Simulation summary

At the GGA-PBEsol level, a (100) film of MoB (about 8 Å thick, with W for the outermost Mo) shows an average distance from each atom to its closest neighbor of 2.044 Å, a thickness between the outermost atoms of 6.227 Å and a nearest-neighbor distance between a substituted site and the rest of the film of 2.202 Å. According to HSE06 hybrid DFT, rhombohedral Mg4RhAu2Ag(11-20) (space group R-3m) (d_slab = 11.3 Å) (remark: doubtful: it includes the strain energy of another functional's geometry) has a surface energy per unit area of 1.03 J m⁻². According to DFT-LDA, tetragonal MgNi2Si2(100) (space group I4/mmm) (d_slab = 11.4 Å) (remark: doubtful: it includes the strain energy of another functional's geometry) has a surface energy per unit area of 1.61 J m⁻². At the GGA-PBEsol level, a thin (111)-oriented layer of Fr2WBr6 (film thickness ~12 Å, plane indexed on the ordered lattice, Cl replacing the outermost Br atoms) shows a density of states N(E) averaged over approximately EF ± 0.2 eV of 1.435 states/eV per atom. According to OFR2, an In(Mg) center in orthorhombic MgAg2TeSe4 (space group Imma) (substituted fraction x = 1/4) has a density of states N(E) averaged over approximately EF ± 0.4 eV of 0.205 states/eV per atom. At the GGA-PBEsol level, a thin (001)-oriented layer of La4GeSb (film thickness ~9 Å, plane indexed on the ordered lattice, Bi replacing the outermost Sb atoms) shows a calculated band-gap energy of 0.00 eV. At the GGA-PBEsol level, tetragonal CaZnSi2N4 (space group I-4) shows an electron effective mass m* of 0.34 m0. At the HSE06 hybrid DFT level, Ni substituting for Al in Au5Ag5Al2 (space group C2/m) (1 in 6) shows a density of states N(E) averaged over approximately EF ± 0.4 eV of 0.247 states/eV per atom. According to SCAN, monoclinic Zr4Ta2Si3C2 (space group C2) (remark: doubtful: it includes the strain energy of another functional's geometry) has a ΔE_mix vs. C2/m Zr4Ta2C5 and C2/m Zr4Ta2Si5 of 203.2 meV atom⁻¹. At the r2SCAN meta-GGA level, tetragonal FeZn2(110) (space group I4/mmm) (d_slab = 7.3 Å) (remark: doubtful) shows a spin polarization around the Fermi energy of -49.38 %. At the r2SCAN+SOC level, a Li(Ag) center in rhombohedral AgCu3 (space group R-3m) (with 12.5% lithium) shows a density of states N(E) averaged over approximately EF ± 0.4 eV of 0.264 states/eV per atom. According to GAM, cubic MnRhCoZn(110) (space group F-43m) (d_slab = 8.2 Å) (remark: doubtful) has a WF of 4.36 eV. At the DFT-LDA level, tetragonal MnBiO4(110) (space group I41/amd) (d_slab = 10.2 Å) shows a largest local spin magnetic moment μ_spin of 2.091 μB. According to N12, monoclinic Bi3InSe6(010) (space group P21/m) (d_slab = 4.1 Å) has a conduction band minimum below the vacuum level of 4.08 eV. According to GGA-PBEsol, rhombohedral BaCuZn2(11-20) (space group R-3m) (d_slab = 6.4 Å) has a surface energy per unit area of 0.83 J m⁻². According to TM, CoPd3Si4 (space group Pm) has a density of states N(E) averaged over approximately EF ± 0.4 eV of 0.283 states/eV per atom.